Calculated properties

* Zr$_{5}$Te$_{4}$ in I4/m, #87: optB88-vdW average DOS within approximately ±0.4 eV of the Fermi level 0.694 states/eV per atom